At the r²SCAN level, ordered Ga<sub>1.5</sub>Al<sub>0.5</sub>O<sub>3</sub> (P2/m) shows a magnetic moment of 0.00 μ_B/atom.
At the r²SCAN level, Sc<sub>4</sub>Si<sub>3</sub> (Pmc2<sub>1</sub>) (remark: the magnetic order is undecided) shows a magnetic moment of 0.15 μ_B/atom.
At the r²SCAN level, Mn2Pd2B (P4/mmm) shows a magnetic moment of 0.00 μ_B/atom.
According to r2SCAN+rVV10, HgBe3O4 (P-62c) has a magnetic moment of 0.00 μ_B/atom.
According to r2SCANh, LaScB<sub>6</sub>H<sub>24</sub> (P-31c) has a magnetic moment of 0.00 μ_B/atom.
At the r²SCAN level, MgSrF<sub>4</sub> (Cmc2<sub>1</sub>) shows a magnetic moment of 0.00 μ_B/atom.
At the r2SCAN+U level, Fe<sub>2</sub>MgLi<sub>2</sub>O<sub>5</sub> (R-3m) (remark: the magnetic order is undecided) shows a magnetic moment of 0.03 μ_B/atom.
According to r2SCAN+U+rVV10, AgSbO<sub>2</sub>F<sub>2</sub> (C2/c) has a magnetic moment of 0.00 μ_B/atom.
At the r²SCAN level, WAlAuO<sub>6</sub> (P-1) shows a magnetic moment of 0.00 μ_B/atom.
At the r2SCAN+rVV10 level, PtTi<sub>3</sub>P<sub>2</sub> (P-6m2) shows a magnetic moment of 0.00 μ_B/atom.
At the r2SCAN+rVV10 level, FeAg<sub>2</sub>SbC<sub>2</sub>O<sub>4</sub>F<sub>12</sub> (Cm) shows a magnetic moment of 0.23 μ_B/atom.
At the r2SCAN+U level, Rh<sub>4</sub>FeCu<sub>3</sub>O<sub>9</sub> (Cmc2<sub>1</sub>) shows a magnetic moment of 0.00 μ_B/atom.